Calculated properties

At the r²SCAN level, La5Pb3I (P63/mcm) shows a saturation magnetisation μ_0M_s of 0.077 T and a spin polarization ratio at the Fermi level of 93 %.
According to r²SCAN, monoclinic Co<sub>3</sub>Ni<sub>7</sub> (C2/m) has a saturation magnetisation μ_0M_s of 1.19 T and a spin polarization ratio at the Fermi level of -70 %.
According to r2SCAN+U, triclinic Li<sub>5</sub>Cr<sub>2</sub>O<sub>8</sub> (P-1) has a saturation magnetisation μ_0M_s of 0.067 T and a spin polarization ratio at the Fermi level of 100 %.
At the r²SCAN level, tetragonal V<sub>4</sub>CrCo (P4/mmm) shows a saturation magnetisation μ_0M_s of 0.11 T and a spin polarization ratio at the Fermi level of 17 %.
At the r2SCAN+U level, orthorhombic Fe<sub>2</sub>OF<sub>3</sub> (Amm2) shows a saturation magnetisation μ_0M_s of 0.17 T.
At the r²SCAN level, Ba2AgF6 (Cmce) shows a saturation magnetisation μ_0M_s of 0.079 T.
At the r2SCAN+U level, orthorhombic Cs<sub>3</sub>MoF<sub>8</sub> (Cmc2<sub>1</sub>) shows a saturation magnetisation μ_0M_s of 0.049 T.
At the r²SCAN level, monoclinic Rh<sub>4</sub>Pt<sub>8</sub>In (C2/m) shows a saturation magnetisation μ_0M_s of 0.36 T and a spin polarization ratio at the Fermi level of 3 %.
According to r²SCAN, NiCoVS4 (Imma) has a saturation magnetisation μ_0M_s of 0.16 T and a spin polarization ratio at the Fermi level of -4 %.
At the r2SCAN+U level, tetragonal ZnCrAsO<sub>6</sub> (P4<sub>2</sub>nm) shows a saturation magnetisation μ_0M_s of 0.14 T.
According to r²SCAN, monoclinic VFe<sub>4</sub>Ge (C2/m) has a saturation magnetisation μ_0M_s of 1.30 T and a spin polarization ratio at the Fermi level of -27 %.
According to r²SCAN, HfNi8 (I4/mmm) has a saturation magnetisation μ_0M_s of 0.39 T and a spin polarization ratio at the Fermi level of -70 %.
At the r²SCAN level, Sr3PaPu2N6 (C2/m) shows a saturation magnetisation μ_0M_s of 0.52 T and a spin polarization ratio at the Fermi level of 100 %.
At the r2SCAN+U+rVV10 level, orthorhombic ScCrO<sub>2</sub>Br<sub>2</sub> (Pmm2) shows a saturation magnetisation μ_0M_s of 0.31 T.
According to r²SCAN, Ta2Co3Ni3 (Pmmm) has a saturation magnetisation μ_0M_s of 0.095 T and a spin polarization ratio at the Fermi level of -92 %.
According to r2SCAN+rVV10, Cs2Y2PaSe6 (C2/m) has a saturation magnetisation μ_0M_s of 0.030 T.